With r2SCAN, we obtain for Cs4KAu5 (P4/mmm) a mean Bader charge (Cs) of 0.76 e, a mean Bader charge (K) of 0.79 e and a mean Bader charge (Au) of -0.77 e.
Calculations on NpPS (Cm) with r2SCAN yield a nearest neighbours (P–P) of 2.36 Å and a nearest neighbours (Np–S) of 2.81 Å.
Calculations on C15H17ClO (P21) with r2SCAN+rVV10 shifted to the HSE06 gap yield an onset of direct absorption at 1 per μm of 3.77 eV, a calculated onset above band gap of 0.00 eV, an onset of direct absorption at 10 per μm of 3.81 eV, a direct absorption at 589 nm of 0.00 per μm and an efficiency of an ideal solar cell 0.5 μm thick by direct absorption of 0.3 %.
Calculations on HfRu2Al10 (Cmcm) with r2SCAN yield a resistivity times mean free path along worst axis of 53.2 ×10⁻¹⁶ Ω m².
Calculations on Y5ZnSe4 (I4/m) with r2SCAN yield a width of hyperbolic range of 0.00 eV and a mean interband ε2 from 800 to 2500 nm of 24.
Calculations on GaCrTiO6 (P42nm) with r2SCAN+U shifted to the HSE06 gap yield a refractive index at 589 nm (across c) of 3.49 and a refractive index at 589 nm (along c) of 2.96.
With r2SCAN, we obtain for Sr2ZnSn2 (C2/m) a states at Fermi level with spin-orbit coupling of 0.10 per eV per atom.
With r2SCAN, we obtain for Pt3In2Ga2 (C2/m) a field gradient Vzz (In) of -7.48 ×10²¹ V/m², a field gradient's asymmetry (In) of 0.79, a quadrupole coupling size (In) of 140 MHz, a highest NQR line (In) of 22.1 MHz, a field gradient Vzz (Ga) of -6.67 ×10²¹ V/m² and a field gradient's asymmetry (Ga) of 0.61.
Calculations on Ti6GaAl (P-6m2) with r2SCAN yield an interband ε2 (0.5 eV) of 90, an interband ε2 (0.75 eV) of 61, an interband ε2 (1 eV) of 46, an interband ε2 (1.25 eV) of 32, an interband ε2 (1.5 eV) of 25 and an interband ε2 (2 eV) of 26.
With r2SCAN, we obtain for Sc3Sb2Se (Immm) an electrons per atom (filled shells, Sc 3d) of 1.8, a band centre from the Fermi level (filled shells, Sc 3d) of -2.89 eV, an electrons per atom (filled shells, Sb 5s) of 1.6, a band centre from the Fermi level (filled shells, Sb 5s) of -9.98 eV, an electrons per atom (filled shells, Sb 5p) of 4.0 and a band centre from the Fermi level (filled shells, Sb 5p) of -3.04 eV.
Calculations on ScHf2Ni3 (P4/mmm) with r2SCAN yield an absorption of a small sphere in water (400 to 700 nm) of 17 μm²/μm³ and an absorption of a small sphere in water (700 to 1350 nm) of 9.4 μm²/μm³.
Calculations on Y3ScSb4 (P2/c) with r2SCAN+rVV10 yield a band centre from the Fermi level (filled shells, Sb 5p) of -2.32 eV.